DFT results

Fr2AuBr7 in I4/mmm by r²SCAN+rVV10 => number of 5d electrons per gold atom in filled states 9.2, normalized first moment of the occupied Au 5d projected density of states about the VBM -3.78 eV, number of 4p electrons per bromine atom in filled states 5.3, normalized first moment of the occupied Br 4p projected density of states about the VBM -1.63 eV
CsInThCl6 in P-31c by r²SCAN+rVV10 => number of 5f electrons per thorium atom in filled states 0.6, normalized first moment of the occupied Th 5f projected density of states about the VBM -2.00 eV, number of 3p electrons per chlorine atom in filled states 5.4, normalized first moment of the occupied Cl 3p projected density of states about the VBM -2.25 eV
Pb6(Te2O6)(TeO3)2Br4 in C2/m by r²SCAN => number of 6s electrons per lead atom in filled states 1.9, normalized first moment of the occupied Pb 6s projected density of states about the VBM -5.49 eV, number of 6p electrons per lead atom in filled states 0.9, normalized first moment of the occupied Pb 6p projected density of states about the VBM -2.90 eV, number of 5s electrons per tellurium atom in filled states 1.4, normalized first moment of the occupied Te 5s projected density of states about the VBM -8.69 eV
TbPdGa in Pnma by r²SCAN => number of 4p electrons per gallium atom in filled states 2.3, occupied Ga 4p band center relative to the Fermi level -2.46 eV
ScPdZnIn in F-43m by r²SCAN => number of 3d electrons per scandium atom in filled states 2.0, occupied Sc 3d band center relative to the Fermi level -1.99 eV, number of 4d electrons per palladium atom in filled states 9.4, occupied Pd 4d band center relative to the Fermi level -3.28 eV, number of 3d electrons per zinc atom in filled states 9.9, occupied Zn 3d band center relative to the Fermi level -7.74 eV
Ni3O4 in C2/m by r²SCAN+U => number of 3d electrons per nickel atom in filled states 8.1, occupied Ni 3d band center relative to the Fermi level -3.87 eV, number of 2p electrons per oxygen atom in filled states 5.0, occupied O 2p band center relative to the Fermi level -4.15 eV
Mg(BC4N4)2·6H2O in P-1 by r²SCAN+rVV10 => number of 2p electrons per nitrogen atom in filled states 3.5, normalized first moment of the occupied N 2p projected density of states about the VBM -1.74 eV, number of 1s electrons per hydrogen atom in filled states 0.4, normalized first moment of the occupied H 1s projected density of states about the VBM -5.93 eV
HgZnCoF6 in P-31c by r²SCAN+U => number of 5d electrons per mercury atom in filled states 9.9, normalized first moment of the occupied Hg 5d projected density of states about the VBM -4.74 eV, number of 3d electrons per zinc atom in filled states 10, normalized first moment of the occupied Zn 3d projected density of states about the VBM -4.08 eV, number of 3d electrons per cobalt atom in filled states 7.1, normalized first moment of the occupied Co 3d projected density of states about the VBM -2.07 eV